Computed values

Within r2SCAN meta-GGA, interstitial hafnium diffusion in BN (boron nitride) (P6$_{3}$/mmc) (hexagonal, q=+2, unpaired electrons: 2) is found to have a migration barrier in the (0 0 1) plane of 0.89 eV. Interstitial copper diffusion in HfSiO$_{4}$ (hafnium orthosilicate) (zircon-type, q=+2, unpaired electrons: 1) was studied in HSE06 hybrid DFT (remark: this method missed its lab check), where its diffusion barrier along [0 0 1] equals 0.33 eV. Within RPA+ on r2SCAN's orbitals, interstitial tungsten diffusion in GaN (gallium(III) nitride) (wurtzite, q=+2, unpaired electrons: 2) (remark: this method missed its lab check) is found to have a migration barrier in the (0 0 1) plane of 1.09 eV. Sn migration by the vacancy mechanism in YOF (rhombohedral, on Y's site, paired with a vacancy of Y, charge -2) was studied in HSE06 hybrid DFT (remark: this method missed its lab check), where its migration barrier in the (0 0 1) plane equals 3.11 eV.